DFT results

monoclinic hafnium oxide, complex of barium on the hafnium site and interstitial fluorine, spin-1/2 center with charge 0 and roughly C1 symmetry by r2SCAN on HSE06 geometries (remark: a lower, rearranged state exists) => net spin on all the Ba atoms 0.04 electrons, net spin on all the F atoms 0.00 electrons, net spin on all the Hf atoms -0.03 electrons, net spin on all the O atoms 0.99 electrons
a-GaZnO (Ga:Zn = 1:5), Ga atom (bonded to 4 O at 1.81 to 1.94 Å), defect-free, melt-quenched sample 4 by r2SCAN meta-GGA (remark: such values missed their lab check; a learned potential made the glass) => quadrupole coupling C_Q of ⁷¹Ga 20.9 MHz, field-gradient asymmetry η 0.84
Ge(100)(2×1) with 0.5 ML OH and 0.5 ML H paired on each dimer, with OH confined to one side of the row, Zn atom (in C2H5Zn; bonded to C, and to 2 O of the surface) of reacted ZnEt2 (split into C2H6OZn (with OH from the slab, on O) and C2H5 (on Ge)), adsorbed at an areal density of 0.78/nm² by r2SCAN ΔSCF on r2SCAN+rVV10 geometries (remark: its lab check passed, but had no case like this; its calibration, in a metal, may not carry over; other products may be lower) => core-level Zn 2p3/2 binding energy (from the vacuum level of the adsorbate-free surface, calibrated to one measured line) 1026.47 eV
hydroxylated anatase TiO2(001), with 4.7 terminal OH per nm², reaction O-TiBr3* + H2O → O-TiBr2(OH)* + HBr (co-reactant's ligand exchange; following O-H* + TiBr4 → O-TiBr3* + HBr; the grafted Ti is bonded to one O and one OH of the surface), 1.28 nm² cell by ωB97M-V//r2SCAN+rVV10 (remark: not checked against measurements) => adsorption energy before reaction (negative if bound) -0.90 eV, reaction energy (from the separated reactants to the separated products) 0.03 eV, reaction energy (from the separated reactants to the separated products, at the best site found) -0.24 eV, reaction energy (from the separated reactants to the adsorbed products, before desorption) -0.33 eV, desorption energy of the gaseous product 0.36 eV
4H-silicon carbide, complex of fluorine on the carbon site and vanadium on the silicon site, 4H polytype, charge state 0, S = 1, at the hexagonal Si and quasi-cubic C sites, approximately Cs symmetry by PBEsol on HSE06 geometries => net spin on all the C atoms 0.04 electrons, net spin on all the F atoms 0.06 electrons, net spin on all the Si atoms 0.22 electrons, net spin on all the V atoms 1.68 electrons
amorphous In2O3, O atom (bonded to 3 In; 3.38 Å from the defect) at interstitial H (charge +1; as a hydroxyl; nearest metals In at 2.6 Å, In at 2.7 Å, In at 2.8 Å, In at 2.9 Å and In at 2.9 Å) by HSE06 on r2SCAN geometries (remark: such values missed their lab check; a learned potential made the glass) => quadrupole coupling C_Q of ¹⁷O 4.69 MHz
aluminum nitride (AlN) in F-43m, No. 216, cleavage on the (100) plane, fracture surfaces ending in N and Al layers respectively, originally 1.09 Å apart by r2SCAN meta-GGA (remark: on a k-mesh that may miss the band edges) => calculated band gap (at a rigid opening of 0.15 Å) 3.45 eV, calculated band gap (at a rigid opening of 0.3 Å) 2.34 eV, calculated band gap (at a rigid opening of 0.45 Å) 1.24 eV, calculated band gap (at a rigid opening of 0.6 Å) 0.26 eV, calculated band gap (at a rigid opening of 0.66 Å) 0.00 eV, calculated band gap (at a rigid opening of 0.8 Å) 0.00 eV
Mo(110), with half a layer of O in threefold hollows (2×1), band of the rock of CH3 bonded to N (the 2nd highest in wavenumber of 4 such; one mode per cell) at the reacting site after the step SiMe3(NMe2) → SiMe3* + NMe2*, 1.1 nm² cell by r2SCAN+rVV10 (remark: such values missed their lab check in r2SCAN+rVV10; the product may have lower forms) => harmonic wavenumber 1143 cm-1
the gas-phase protolysis SiH(N(CH3)2)3 + HCOOH → SiH(N(CH3)2)2(OCHO) + HN(CH3)2 by transition-state theory with Eckart tunneling on ωB97M-V//ωB97X-D3(BJ) (remark: this method missed its lab check on rates; overstated, as the saddle lies below the reactants) => log10 of the reaction probability per collision (100 °C, high-pressure limit) -3.2, log10 of the reaction probability per collision (200 °C, high-pressure limit) -3.9, log10 of the reaction probability per collision (300 °C, high-pressure limit) -4.3, log10 of the reaction probability per collision (400 °C, high-pressure limit) -4.5
the reaction Co(iPr-dad)2* → Co(CH3CH(CH3)NCHCNCH(CH3)CH3)(iPr-dad)* + H* on Co/Si-terminated CoSi2(110), iPr-dad: 1,4-diisopropyl-1,4-diazabutadiene by RPBE//rev-vdW-DF2 => energy of the transition state relative to the gas-phase reactant 1.61 eV
amorphous InGaZnO_x (In/Ga/Zn molar ratio 1/4/1), In atom (bonded to 6 O; to 5 O without the defect; 3.17 Å from the defect) at an O vacancy holding one H (charge -1; as H on metal; the missing O was bonded to 1 In and 2 Ga; nearest metals In at 1.7 Å, Ga at 1.9 Å, Ga at 1.9 Å, Ga at 3.2 Å and Ga at 3.6 Å) by HSE06 on r2SCAN geometries (remark: such values missed their lab check, which had only other elements; a learned potential made the glass; metals trap two of the electrons, and in HSE06 such forms are almost never as stable as charge +1) => quadrupole coupling C_Q of ¹¹⁵In -123 MHz
Ta5N6 in P63/mcm, No. 193, interstitial yttrium by r2SCAN meta-GGA => Bader charge of Y 1.86 e, magnetic moment of Y 0 μB, relaxation volume 13.7 Å³, shortest Y-N distance 2.27 Å
alpha-quartz silica, complex of zirconium on the silicon site and interstitial sodium, charge 0, spin 1/2, about C1 symmetry, nucleus: Na with 6 O at 2.14 to 2.47 Å, part of the defect, 3.16 Å from the atom with the most spin by DD-PBE0 on HSE06 geometries (remark: this charge is never the stable one) => net spin on the atom (in its Voronoi cell) 0.003 electrons
gas-phase dissociation ScCl2(NHtBu)⁻ → ScCl2 + NHtBu⁻ by ωB97M-V//ωB97X-D3(BJ) (remark: not checked against measurements; unsure, as CCSD(T) disagrees) => dissociation energy at 0 K 4.56 eV
an O vacancy near the interface of Hf0.5Zr0.5O2/SiO2 on Si(001), 1.0 Å into the amorphous SiO2 from interface 4, the lower (001) face of Si against SiO2, at a site bonded to 2 Si by HSE06 hybrid DFT (remark: one site in one model; a metastable level; not converged with the cell's size; this method missed its lab check) => transition level above valence band of Si (+2/+1) 0.66 eV, transition level below conduction band of Si (+2/+1) 0.46 eV, transition level above valence band of amorphous Hf0.5Zr0.5O2 (+2/+1) 3.95 eV, transition level below conduction band of amorphous Hf0.5Zr0.5O2 (+2/+1) 1.36 eV, transition level above valence band of amorphous SiO2 (+2/+1) 4.45 eV, transition level below conduction band of amorphous SiO2 (+2/+1) 3.02 eV
diffusion of Co along the coincidence interface between Cu(111) and N-terminated TiN(111), coincidence-site match of 4:3 surface cells, θ = 30°, TiN strain -2.4%, -2.4% by RPBE (remark: the same calculation in r2SCAN missed its lab check; an idealized interface) => segregation energy from its most stable site in bulk Cu (negative if bound) -0.31 eV
aqueous oxidation of the Ge-H bond of Ge(GeH3)3-H (a cluster model of germanium) by peracetic acid with HF, microsolvated by 3 additional waters, 1 M etchant with its components preassociated, oxidation in a single step by ωB97M-V/SMD//B3LYP-D4 (remark: this method missed its lab check; the change with temperature is unreliable; B3LYP-D4 and ωB97M-V disagree, so the saddle may be misplaced; probably too high, as this functional overestimates saddles with a long O-O bond; ωB97M-V's barriers for Ge and SiGe are far above those from measured etch rates) => Gibbs energy barrier at 80 °C (largest rise from the reactants or any minimum reached first) 126.5 kJ/mol, log10 of the Eyring rate per bond in s⁻¹ (80 °C, 1 mol/L of preassociated etchant) -5.9
α-PbO2-type TiO2 with 1 Mg and 1 W both substituting for Ti per 16 formula units, most favorable arrangement found, P1 symmetry, no external stress by r2SCAN+rVV10 (remark: not checked against measurements; the α-PbO2-type cell's phonons weren't tested) => shortest lattice constant 4.542 Å, middle lattice constant 4.910 Å, longest lattice constant 5.519 Å, volume per formula unit 30.77 Å³, largest displacement from an ideal site 0.13 Å
rhombohedral bismuth selenide in R-3m, No. 166, interstitial titanium by r2SCAN+rVV10 with HSE06 band edges (remark: a lower state may be missing; spin-orbit coupling matters here, and is left out; less sure for a partly filled d or f shell; this method missed its lab check) => transition level above valence band (+3/+2) 0.71 eV, transition level below conduction band (+3/+2) 0.09 eV
amorphous InGaZnO_x (In/Ga/Zn molar ratio 1/3/2), Ga atom (bonded to 5 O; 3.10 Å from the defect) at an O vacancy holding two H (charge 0; as two H on metals; the missing O was bonded to 2 Ga and 2 Zn; nearest metals Zn at 1.9 Å, Ga at 2.0 Å, Ga at 2.1 Å, Zn at 2.4 Å and Zn at 3.4 Å) by r2SCAN meta-GGA (remark: not checked against measurements; a learned potential made the glass; with the core hole its sign may differ) => initial-state Ga 1s binding-energy shift (relative to its element's mean in the defect-free film) 0.10 eV, initial-state Ga 1s binding-energy shift (relative to the same atom without the defect) 0.09 eV
first transition state in the aqueous cleavage of the Si-Si bond of Si(OH)3-Si(GeH3)3 (a cluster model of SiGe) by water, 3 further explicit waters, in pure water, direct path with no adduct; at this point: Si-O forms, Si-Si breaks and H transfer by ωB97M-V/SMD//B3LYP-D4 => Si-Si Wiberg bond order (bond to the leaving group) 0.39, intrinsic atomic orbital charge on the central Si 1.79 e, intrinsic atomic orbital charge on the leaving Si -0.33 e, Si-O Wiberg bond order (forming bond) 0.53
gas-phase dissociative electron attachment e⁻ + WCl5(NEt2) → WCl4(NEt2) + Cl⁻ by PBE0-D3(BJ)//ωB97X-D3(BJ) (remark: not checked against measurements) => thermochemical threshold energy at 0 K -1.31 eV
a-InZnO (In:Zn = 2:1), O atom (bonded to 3 In and 1 Zn at 2.03 to 2.34 Å), defect-free, melt-quenched sample 8 by r2SCAN meta-GGA (remark: such values missed their lab check; a learned potential made the glass) => quadrupole coupling C_Q of ¹⁷O 3.02 MHz, field-gradient asymmetry η 0.44
corundum (alumina), interstitial cobalt, charge +1, spin 1, about S6 symmetry, nucleus: O with 4 Al at 1.88 to 2.03 Å and 1 Co at 2.05 Å, 2.05 Å from the atom with the most spin, mean of 6 alike by r2SCAN on HSE06 geometries => quadrupole coupling eQVzz/h of ¹⁷O 1.68 MHz, net spin on the atom (in its Voronoi cell) 0.034 electrons
the reaction CHC* → CH* + C* on Al-terminated D023-ZrAl3(110) by optB88-vdW//rev-vdW-DF2 (remark: the same calculation in rev-vdW-DF2 missed its lab check; the saddle has no imaginary mode on a rigid slab) => activation barrier from the adsorbed reactant 1.16 eV
a-InZnO (In:Zn = 1:1), O atom (neighbours Zn at 2.00 Å (which has 4 O), In at 2.05 Å (3 O), In at 2.18 Å (6 O), In at 2.26 Å (6 O); 3.74 Å from the defect) at an O vacancy holding one H (charge 0; as H on metal; the missing O was bonded to 2 In and 1 Zn; nearest metals Zn at 1.9 Å, In at 2.1 Å, In at 2.9 Å, In at 3.2 Å and In at 3.4 Å) by LAK on r2SCAN geometries (remark: not checked against measurements; a learned potential made the glass; it may ionize in a larger cell; this form is never the stable one in HSE06) => isotropic ¹⁷O hyperfine coupling -38.5 MHz, principal ¹⁷O hyperfine value (smallest in size) -29.8 MHz, principal ¹⁷O hyperfine value (middle in size) -30.2 MHz, principal ¹⁷O hyperfine value (largest in size) -55.6 MHz
encounter complex in the gas-phase protolytic reaction of PtCl2(CO)2 with CH3CH2OH yielding Pt(CH3CH2O)Cl(CO)2 and HCl, in the singlet electronic state by ωB97X-D3(BJ) => Pt-Cl distance (bond that the reaction breaks) 2.30 Å, Pt-Cl Mayer bond order (bond that the reaction breaks) 0.78, H-O distance (bond that the reaction breaks) 0.97 Å, H-O Mayer bond order (bond that the reaction breaks) 0.95, Pt-O distance (bond that the reaction forms) 3.24 Å, Pt-O Mayer bond order (bond that the reaction forms) 0.06
4H-SiC (space group P6₃mc) with 1.56% of the Si atoms replaced by Pb (7.6×10²⁰ cm⁻³), neutral dopant in a periodic supercell, hexagonal site with 4 C neighbors, undoped r2SCAN lattice parameters, 3m site symmetry, without SOC by r2SCAN meta-GGA (remark: not checked against measurements; another form is close in energy, and other methods may prefer it) => dopant scattering potential for electrons (rms matrix element times cell volume, between states 1.18 Å⁻¹ apart and 0.00 eV from the band edge) 19 eV Å³
bare GeO2(110) (rutile), recoil ejection of Ge from the surface, Ge atom 1.48 Å below the topmost atom, with 5 Ge-O bonds to the surface, 15.68 eV recoil along the outward surface normal, 1.07 nm² cell, 0 K, single trajectory by r2SCAN molecular dynamics => greatest force pulling the Ge back 5.09 eV/Å, rise of the Ge at the greatest force 0.71 Å, angle of its flight from the normal (as the Ge comes clear) 0 degrees, kinetic energy of its lateral motion (as the Ge comes clear) 0.00 eV, kinetic energy of the slab (as the Ge comes clear) 1.16 eV, largest displacement in the slab (as the Ge comes clear) 0.67 Å
wurtzite ZnO(0001) with a bridging hydroxyl coverage of 5.6 OH/nm², reaction O-Sn(OMe)3* + H2O → O-Sn(OH)(OMe)2* + MeOH (co-reactant's ligand exchange; following O-H* + Sn(OMe)4 → O-Sn(OMe)3* + MeOH; the grafted Sn is bonded to one O and one OH of the surface), cell cross-section 1.08 nm² parallel to the surface by RPBE//r2SCAN+rVV10 (remark: not checked against measurements; the polar slab has an unscreened field) => adsorption energy before reaction (negative if bound) -0.50 eV, reaction energy (from the separated reactants to the separated products) -0.15 eV, reaction energy (from the separated reactants to the adsorbed products, before desorption) -0.14 eV, desorption energy of the gaseous product -0.01 eV
transition state of the gas-phase protolysis Sc(Me-amd)Cp2 + HCl → ScCp2Cl + HMe-amd, singlet path, step 1 of 2; HMe-amd: N,N'-dimethylacetamidine, Me-amd: N,N'-dimethylacetamidinate by ωB97X-D3(BJ) => magnitude of the imaginary frequency 278 cm-1, total Hirshfeld charge on the first reactant's atoms 0.21 e
clean hexagonal La2O3(0001), Hf atom (bonded to 4 N, and to O of the surface) of intact adsorbed Hf(NMe2)4, adsorbed at an areal density of 0.83/nm² by HSE06 ΔSCF on r2SCAN+rVV10 geometries (remark: not checked against measurements; a little less sure, as it converged slowly; less sure for a transition metal in a compound) => core-level Hf 4f7/2 binding-energy shift (relative to Hf bonded to 4 N in gaseous Hf(NMe2)4) -0.24 eV